{"formula": "germanium disulfide", "sg": "P42/nmc", "measured": "GeS2 (phase not stated): band gap 3.4 eV", "xc": "HSE06+D3(BJ)", "computed band gap [eV]": 2.36}